DFT (r2SCAN) run on LaZnSn [P-6m2] finished: atomic volume = 26.4 Å³ per atom
DFT (r2SCAN) run on tetragonal HgNaAs [P4/nmm] finished: atomic volume = 23.9 Å³ per atom
r2SCAN+rVV10, for the best-conducting or the mean polarisation run on RbAu2 [P6/mmm] finished: interband onset energy (interband ε₂ = 1, best-conducting or average polarisation) = 1.68 eV, energy ħω_pl of the lowest plasma resonance (highest-conductivity or mean polarisation) = 1.53 eV
r2SCAN+rVV10 run on trigonal germania [P-31m] finished: volumetric mass density = 3.61 g cm⁻³, decomposition energy (negative if stable) = 186 meV per atom, cohesive energy (E_coh) = 4.97 eV/atom; vs lab value: GeO2 (phase not stated): cohesive energy = 4.928 eV per atom (atomization energy per formula unit); GeO2 (tetragonal, P42/mnm): density = 6.24 g/cm³
hybrid DFT (HSE06) run on monoclinic NbCs2O3F [Cm] finished: computed lowest direct bandgap = 4.71 eV
Boltzmann equation in r2SCAN+rVV10 run on rhombohedral HgCs4P2 [R-3m], temperature: 300 finished: direction-averaged lattice thermal conductivity κL at room temperature from dispersion-corrected r2SCAN = 0.76 W m-1 K-1
DFT (r2SCAN) run on hexagonal Pt3Lu5 [P63/mcm] finished: atomic volume = 22.1 Å³ per atom
vdW-DF3-opt2 run on ZrAsTe [Immm] finished: volumetric mass density = 7.17 g cm⁻³, decomposition energy (negative if stable) = -35 meV per atom, total DOS at the Fermi energy = 0.12 per eV per atom
DFT (r2SCAN) run on orthorhombic ordered In0.5Al0.5N [Pmc21] finished: hydrostatic piezoelectric charge coefficient = 0.1 pC/N, lowest principal piezoelectric d coefficient (E ∥ polar axis) = -3.0 pC/N, maximum shear piezoelectric coefficient = 7.5 pC/N, maximum thickness-shear mode (TSM) coupling k² = 5.6 %
DFT (r2SCAN) run on YZn3N3 [P63/mmc] finished: ΔEf = -0.62 eV/atom
DFT-LDA run on hexagonal PbAuBa [P-6m2] finished: atomic volume = 28.9 Å³ per atom
DFT (r2SCAN) run on tetragonal CuZrSi [I4/mmm] finished: atomic volume = 15.6 Å³ per atom
DFT (r2SCAN) run on cubic KTeO3 [Fm-3m] (remark: without LO-TO splitting) finished: highest Γ-point phonon frequency = 609 cm-1
DFT (r2SCAN) run on Nb5Si3B [P63/mcm] finished: atomic volume = 14.8 Å³ per atom
DFT (PBEsol) run on orthorhombic NbSi [Cmcm], wavelength: 1550, thickness: 10 finished: lowest of the three principal plasma energies = 4.64 eV, optical reflectivity at a wavelength of 1550 nm = 70 %, localized surface plasmon resonance quality factor −ε1/ε2 at 1550 nm = 0.43, L* = 77, colour coordinate a* = -1, CIELAB yellow-blue coordinate b* = 6
r2SCAN+U run on Li4WO5 [Cc] finished: harmonic CV per unit volume at 298 K from r2SCAN with a Hubbard U correction = 3.47 MJ/(m³·K)
r2SCAN+rVV10 run on orthorhombic gold(III) fluoride [P212121] finished: ΔEf = -1.15 eV/atom; vs lab value: AuF3 (P6122): formation enthalpy = -364 kJ/mol, or -0.943 eV/atom (298 K)
r2SCAN+rVV10 run on tetragonal Ta2SrCl12 [I-42d] finished: orientation-averaged dn/dp = 73.67 10⁻³ per GPa, max. stress optical coefficient (SOC) = 30.37 per TPa, highest AO figure of merit for longitudinal acoustic waves = 128.3 10⁻¹⁵ s³/kg, largest Brillouin scattering figure of merit n⁷p²/ρv = 983.8 10⁻⁹ m² s/kg
r2SCAN, with a core hole run on Ho2Mg [Cmcm] finished: mean EB(Mg 2p3/2) with the core hole included = 48.58 eV, largest Mg 2p3/2 core-level shift between any two sites = 0.00 eV
r2SCAN+D4 run on ScOI [C2/m] finished: volumetric mass density = 4.61 g cm⁻³, decomposition energy (negative if stable) = -18 meV per atom
r2SCAN+rVV10 run on trigonal HfAlGaS5 [P-3m1] finished: ΔEf = -1.31 eV/atom
DFT (r2SCAN) run on orthorhombic TaBaO3Br [Cmc21] finished: atomic volume = 19.3 Å³ per atom
DFT (r2SCAN) run on Ni2In-type magnesium silicide finished: volumetric mass density = 2.29 g cm⁻³, decomposition energy (negative if stable) = 203 meV per atom, cohesive energy (E_coh) = 2.70 eV/atom, total DOS at the Fermi energy = 0.25 per eV per atom; vs lab value: Mg2Si (fluorite, Fm-3m): density = 1.94 g/cm³ (293 K)
r2SCAN+rVV10 run on orthorhombic In2BaBr4 [Pmmn] finished: electron density-of-states effective mass = 1.07 mₑ, electron effective mass in the lightest direction = 0.23 mₑ, energy separation to the next conduction band at the CBM = 0.46 eV, DOS effective mass md* for holes = 1.12 mₑ, minimum eigenvalue of the hole effective-mass tensor = 0.21 mₑ, maximum eigenvalue of the hole effective-mass tensor = 27.28 mₑ
DFT (r2SCAN) run on trigonal AcLiSbH [P3m1] finished: atomic volume = 21.3 Å³ per atom
r2SCAN+rVV10 run on YI3 [R-3] finished: lowest zone-centre optical mode frequency = 38 cm-1, wavenumber of the highest vibrational mode at the Brillouin zone center with TO–LO splitting = 208 cm-1, smallest principal static dielectric constant = 4.55
DFT (r2SCAN) run on orthorhombic PdMg2O4 [Imma] finished: net magnetization = 0.00 μB/atom
DFT (r2SCAN) run on monoclinic mercury(II) metavanadate [C2/m] finished: ε_inf = 4.99, lowest zone-centre optical mode frequency = 74 cm-1, wavenumber of the highest vibrational mode at the Brillouin zone center with TO–LO splitting = 1010 cm-1, total width Δω of the hyperbolic spectral ranges = 599 cm-1, lowest IR-active phonon frequency = 78 cm-1
hybrid DFT (HSE06) run on trigonal Zr3LiO5N [P3m1] finished: ΔEf = -2.88 eV/atom
DFT (r2SCAN) run on trigonal K3IF2 [P-3m1] finished: atomic volume = 25.6 Å³ per atom
r2SCAN+rVV10 with independent particles and HSE06's gap run on rhombohedral NbRbB6O12 [R-3c], gap: HSE06, wavelength: 196, thickness: 500 finished: spread in the absorption edge across light polarizations = 0.04 eV, α(196 nm) = 81.30 per μm, independent-particle electronic dielectric constant = 2.96, Abbe number = 39.4
rev-vdW-DF2 run on triclinic HgCs4TeF4 [P-1] finished: net magnetization = 0.00 μB/atom